Computed values

[HSE06 hybrid DFT] InMnTiS3 (Cmcm), neutral In interstitial, 36-atom cell (remark: not the ground state; doubtful): maximum spin magnetic moment on a single atom = 3.903 μ_B
[PET-OMat-S (machine-learned potential)] Ce2 Fe1 Ge4 Mn3 (C222, no. 21): formation energy from the elements = -0.47 eV per atom
[HISS] C5 Nb1 Si2 Ti2 (P3m1, no. 156), B-for-C substitution (next to 3 Si and 1 Ti), sublattice concentration 1/15: near-Fermi-level density of states (DOS, window half-width ≈ 0.4 eV) = 0.207 states/eV per atom
[HSE12] Ca1 I3 Tl1, Hg-for-Tl substitution in a sheet, sublattice concentration 1/6 (remark: doubtful): ionisation energy = 5.79 eV